First-principles data

At the GAM level, HfCl2IBr in Pc, no. 7 (remark: doubtful) shows a hole mass (harmonic mean over directions) of 2.433 m_e. According to PBEsol+D3(BJ), ZnCdHgAsI3 in Pm, no. 6 has a hole mass (harmonic mean over directions) of 0.401 m_e.